1. Sr₆AuC₂N₇ (P2₁2₁2, #18): DFT (r2SCAN) C11 133 GPa, C12 47.3 GPa, C13 37.5 GPa, C22 103 GPa, C23 32.7 GPa, C33 102 GPa
2. MoTi₆Sb₂ (P-62m, #189): DFT (r2SCAN) C11 168 GPa, C12 128 GPa, C13 90.0 GPa, C33 155 GPa, C44 68.5 GPa